Simulation summary

According to DFT (LDA), BiHgZn2I3 (space group Pm) (remark: doubtful: it includes the strain energy of another functional's geometry) has an enthalpy of formation of -0.42 eV per atom.
At the vdW-DF3-opt2 level, the (110) surface of ZrW4Mo5 (space group P4/mmm) (8.9 Å film) shows a work function of 4.80 eV.
According to DFT (r2SCAN), MoTa6 (space group I4/mmm) has a N(E) within ~0.2 eV of EF of 1.168 states/eV per atom.
At the r2SCAN+D4 level, LuSbI6 (space group C2) shows an enthalpy of formation of -1.23 eV per atom.
According to DFT (PBEsol), the (010) surface of HfZr4CN4 (space group Imm2) (6.8 Å film) has a theoretical E_gap of 0.00 eV.
According to DFT (r2SCAN), a neutral Co vacancy defect in Al3GaCo3 (space group R-3m) (28 atoms per supercell, pure elements as reference) (remark: doubtful) has a formation energy of 0.60 eV.
According to hybrid DFT (HSE06), Se substituting for I in CaMn2I6 (space group P-31m) (1 in 18) has a theoretical largest energy gap near the Fermi level of 2.567 eV, a total spin magnetic moment of the cell of 29 μ_B and a largest single-site spin moment (m_max) of 4.552 μ_B.
According to DFT (PBEsol), Mn substituting for Ge (site 5 of 7) in Ge7C5 (space group Cm) (1 in 21) has a N(E) within ~0.4 eV of EF of 0.213 states/eV per atom, a DOS spin polarization near EF of -14.17 %, a total spin magnetic moment of the cell of 1.526 μ_B and a largest single-site spin moment (m_max) of 1.497 μ_B.